First-principles data

## Nb6PdAu (Pm-3)
r2SCAN results
formation energy per atom: -0.14 eV/atom

## CaMg2SnCl8 (P2/m)
r²SCAN+rVV10 results
formation energy per atom: -2.07 eV/atom

## Am2CeO6 (P-3m1)
r2SCAN results
formation energy per atom: -3.29 eV/atom

## PbInSeI (R3m)
r²SCAN+rVV10 results
formation energy per atom: -0.54 eV/atom

## Sc3SeS3 (I4132)
r2SCAN results
formation energy per atom: -2.11 eV/atom

## V2RbCsCl8 (R-3)
r²SCAN+U+rVV10 results
formation energy per atom: -1.72 eV/atom

## InSb3Se6 (P21/m)
r²SCAN+rVV10 results
formation energy per atom: -0.38 eV/atom

## Y8CP3S3 (R-3m)
r2SCAN results
formation energy per atom: -1.78 eV/atom